First-principles data

InCl3 adsorbed on silicon (100)-(2×1) terminated with one Cl per dimer atom, coverage 0.85 per nm², intact | HSE06-D3//r2SCAN+rVV10 (remark: not checked against measurements; counts from the monomer, though the vapour can be largely dimers) | Ead (negative values indicate attraction to the surface): -0.59 eV
F* on Co/Si-terminated CoSi(100) | rev-vdW-DF2 (remark: this method missed its lab check) | adsorption energy, with more negative values meaning stronger binding: -5.02 eV | E_f (vs. HF(g), H2(g)): -1.13 eV
AlMe2(OiPr) adsorbed on bare Ti(0001), coverage 0.84 per nm², intact | vdW-DF2 (remark: the same calculation in r2SCAN+rVV10 missed its lab check; counts from the monomer, though the vapour can be largely dimers; at best metastable, as a reacted form is lower in r2SCAN+rVV10) | Ead (negative values indicate attraction to the surface): -2.08 eV
H2O on α-cristobalite SiO2(101) with 4.9 Cl/nm², coverage 0.61 per nm², intact | r2SCAN+rVV10 (remark: not checked against measurements) | Ead (negative values indicate attraction to the surface): -0.29 eV
SiCl3F adsorbed on the Si-terminated NiSi2(111) surface | RPBE//rev-vdW-DF2 (remark: the same calculation in rev-vdW-DF2 missed its lab check) | adsorption energy, with more negative values meaning stronger binding: 0.22 eV | E_f (vs. HF(g), SiH4(g), HCl(g), H2(g)): -2.99 eV
atomic Cl adsorbed on bare hexagonal La2O3(0001), coverage 0.83 per nm² | RPBE-D3//r2SCAN+rVV10 (remark: not checked against measurements) | Ead (negative values indicate attraction to the surface): -1.68 eV | adsorption energy relative to ½ Cl2: -0.38 eV
pyrrole adsorbed on amorphous Si3N4 with 4.3 NH2 and 4.3 NH per nm², coverage 0.86 per nm², intact | r2SCAN+rVV10 in VASP (remark: not checked against measurements; one small patch, and a learned potential made the glass; the surface is metastable, as it has a lower form) | Ead (negative values indicate attraction to the surface): -0.81 eV
Pt(MeCp)Me3 adsorbed on bare bixbyite In2O3(111), coverage 0.56 per nm², intact | RPBE-D3//r2SCAN+rVV10 (remark: not checked against measurements) | Ead (negative values indicate attraction to the surface): -0.96 eV
CH3NH2 adsorbed on Al/Co-terminated CoAl(110) | r2SCAN+rVV10//rev-vdW-DF2 (remark: the same calculation in rev-vdW-DF2 missed its lab check; the slab's lower magnetic state isn't used) | adsorption energy, with more negative values meaning stronger binding: -1.29 eV | formation energy E_f with respect to gaseous CH4, NH3 and H2: -0.14 eV
TiCl4 on p(2×2)-O/Pt(111), 0.25 ML O in fcc hollows, coverage 0.94 per nm², intact | vdW-DF2 (remark: not checked against measurements; a bond of the surface opens) | Ead (negative values indicate attraction to the surface): -1.07 eV
CF4 adsorbed on hydroxylated monoclinic HfO2(-111), with 2.3 terminal OH, 2.3 bridging OH and 2.3 H2O per nm², coverage 0.76 per nm², intact | rev-vdW-DF2//r2SCAN+rVV10 (remark: not checked against measurements) | Ead (negative values indicate attraction to the surface): -0.19 eV
atomic Cl adsorbed on Si-terminated Mo3Si(110) | RPBE//rev-vdW-DF2 (remark: the same calculation in rev-vdW-DF2 missed its lab check) | adsorption energy, with more negative values meaning stronger binding: -2.87 eV | E_f (vs. HCl(g), H2(g)): -0.67 eV